Compound; Space group; Case; Method; Energy of substitution [eV]
TaMoS2Se2; -; I substituting for S (next to 2 Mo and 1 Ta) in a sheet, 1 in 12; DFT-PBEsol; 0.27
AgGa2Se4; P-42m; manganese-on-silver substitution (Mn_Ag), substitution level 1/4; r²SCAN+rVV10; -1.90